Calculated properties

rev-vdW-DF2 run on the reaction HfNBr2* → HfBr2* + N* on Hf/N-terminated HfN(100) finished: hafnium-nitrogen distance in the activated complex (bond being broken) = 2.86 Å, imaginary frequency of the transition state (magnitude, rigid slab) = 83 cm⁻¹, net Bader charge of the adsorbate at the transition state = -1.38 e, zero-point energy correction to the forward activation energy = -0.04 eV